PBEsol gives RbAsTe2 (space group R3m) an elastic modulus C13 of 20.65 GPa, an elastic modulus C33 of 57.51 GPa, an elastic modulus C44 of 18.53 GPa, a Poisson's ratio νH in the Hill approximation of 0.268, an aggregate compressional wave velocity VP of 3.251 km s⁻¹ and a polycrystalline shear wave velocity of 1.831 km s⁻¹.
PBEsol gives RaB2H6 (space group R3m) an elastic modulus C13 of 13.92 GPa, an elastic modulus C33 of 19.53 GPa, an elastic modulus C44 of 10.33 GPa, a Poisson's ratio νH in the Hill approximation of 0.346, an aggregate compressional wave velocity VP of 2.821 km s⁻¹ and a polycrystalline shear wave velocity of 1.369 km s⁻¹.
PBEsol gives Cd2Mg5Se7 (space group R3m) an elastic modulus C13 of 33.78 GPa, an elastic modulus C33 of 76.96 GPa, an elastic modulus C44 of 13.04 GPa, a Poisson's ratio νH in the Hill approximation of 0.360, an aggregate compressional wave velocity VP of 4.146 km s⁻¹ and a polycrystalline shear wave velocity of 1.939 km s⁻¹.
PBEsol predicts that WMoPt2 (space group P4/mmm) has an elastic modulus C13 of 217.2 GPa, an elastic modulus C33 of 501.9 GPa, an elastic modulus C44 of 205.4 GPa, a ħω_p (directional average) of 6.334 eV, a ħω_p,ab of 6.716 eV and an unscreened plasma frequency along c of 5.490 eV.
PBEsol predicts that aluminum phosphide (space group I4mm) has an elastic modulus C13 of 51.46 GPa, an elastic modulus C33 of 91.40 GPa, an elastic modulus C44 of 44.51 GPa, a Poisson's ratio νH in the Hill approximation of 0.299, an aggregate compressional wave velocity VP of 7.132 km s⁻¹ and a polycrystalline shear wave velocity of 3.817 km s⁻¹.
HSE12s predicts that BiKF₄ (space group I4₁/amd) has an elastic modulus C13 of 49.16 GPa, an elastic modulus C33 of 127.7 GPa, an elastic modulus C44 of 27.51 GPa, a Poisson's ratio νH in the Hill approximation of 0.322, an aggregate compressional wave velocity VP of 4.312 km s⁻¹ and a polycrystalline shear wave velocity of 2.210 km s⁻¹.
PBEsol predicts that SnCaSe₂ (space group R3̄m) has an elastic modulus C13 of 41.20 GPa, an elastic modulus C33 of 85.25 GPa, an elastic modulus C44 of 44.40 GPa, a Poisson's ratio νH in the Hill approximation of 0.263, an aggregate compressional wave velocity VP of 4.323 km s⁻¹ and a polycrystalline shear wave velocity of 2.451 km s⁻¹.
PBEsol gives KCsH₂I₄ (space group I422) an elastic modulus C13 of 6.15 GPa, an elastic modulus C33 of 11.41 GPa, an elastic modulus C44 of 3.55 GPa, a Poisson's ratio νH in the Hill approximation of 0.332, an aggregate compressional wave velocity VP of 1.964 km s⁻¹ and a polycrystalline shear wave velocity of 0.985 km s⁻¹.